{"formula": "MgO3Ti", "sg": "C2/m", "case": "+2% biaxial strain in the (001) plane", "xc": "DFT (PBE)", "hole effective mass (harmonic mean over directions) [mₑ]": 2.986, "strain energy per atom [meV atom⁻¹]": 4.373, "mean in-plane stress σ_∥ (positive = tensile) [GPa]": 3.515}